Simulation summary

With Meep, on r2SCAN with the gap of HSE06, we obtain for MnZrO3 (R3c, No. 161) a wire-grid extinction ratio at 248 nm of 8.7 dB and a wire-grid transmittance at 248 nm of 72 %.

With r2SCAN+rVV10, we obtain for Cu2CdSiS4 (I-42m, No. 121) a density of 4.37 g/cm³, an energy above competing phases of -15 meV/atom and a cohesive energy of 3.97 eV/atom. In the lab, Cu2CdSiS4 (low-temperature, orthorhombic, Pmn21) shows a density of 4.2621 g/cm³ (X-ray density).

Calculations on AgBTe2 (I-42d, No. 122) with DFT (r2SCAN) yield a volume of 24.3 Å³ per atom.

Calculations on Cu2CoO4 (C2/m, No. 12) with Meep, on r2SCAN+U with the gap of HSE06 yield a wire-grid extinction ratio at 248 nm of 9.1 dB and a wire-grid transmittance at 248 nm of 42 %.

With r2SCAN+rVV10, we obtain for Mg2Sn2AsP3 (C2) a bulk modulus of 62 GPa.

With hybrid DFT (HSE06), we obtain for Zn2BeO3 (Imm2, No. 44) a calculated band gap of 3.56 eV.

Calculations on PbSb2Te4 (R-3m, No. 166) (temperature: 600, bands: hse06, carriers: holes, doping: 19) with r2SCAN's bands fitted to HSE06's (with spin-orbit coupling) yield a band gap of the bands used, in HSE06 with spin-orbit coupling of 0.12 eV.

With DFT (r2SCAN), we obtain for the (210) surface of CuAgZn2 (Fm-3m) a surface energy of 1.21 J/m².

With DFT (r2SCAN), we obtain for Hf6C5 (C2/m, No. 12) a resistivity at 300 K of 17.2 μΩ cm.

With DFT (r2SCAN), we obtain for Ta3NbC4 (Cmmm) a bulk modulus of 333 GPa.

With r2SCAN+rVV10, we obtain for ordered In0.75Al0.25As (P-43m, No. 215) a hole mass in the heaviest direction of 0.51 mₑ, a holes' distance to the next band at their edge of 0.00 eV, a holes' least distance to the next band, among the states near their edge of 0.00 eV and a distance from the holes' edge to the other spin's of 0.00 eV.

Calculations on K2PtSe2 (Immm) with r2SCAN+rVV10 yield a shear modulus of 19 GPa and a Young's modulus of 49 GPa.

Calculations on RbBiO2 (C2/c, No. 15) with DFT (r2SCAN) yield a net magnetic moment of 0.00 μB per atom.

With hybrid DFT (HSE06), we obtain for B6P (R-3m, No. 166) (temperature: 300) a lattice thermal conductivity in its best direction at 300 K by the Boltzmann equation in HSE06 of 228.94 W/(m K), a mean lattice thermal conductivity with one isotope of each element at 300 K by the Boltzmann equation in HSE06 of 251.07 W/(m K), a share of the heat-carrying phonons' scattering that is by four-phonon collisions at 300 K by the Boltzmann equation in HSE06 of 1.0 %, a free path beyond which half of the heat is carried at 300 K by the Boltzmann equation in HSE06 of 599.5 nm, a lattice thermal conductivity along a at 300 K by the Boltzmann equation in HSE06 of 228.94 W/(m K) and a lattice thermal conductivity along b at 300 K by the Boltzmann equation in HSE06 of 228.94 W/(m K). Experimentally, it has a thermal conductivity of 0.38 W/(cm K) (rhombohedral).

With DFT (r2SCAN), we obtain for the (10-10) surface of YMn2O6 (P-31m, No. 162) a work function of 6.93 eV.

Calculations on Sc3SiSe2 (Immm) (spin-orbit: if heavy) with r2SCAN with the coupling to phonons yield a Sommerfeld coefficient γ in r2SCAN, with any correction for spin-orbit coupling of 5.59 mJ/(mol K²).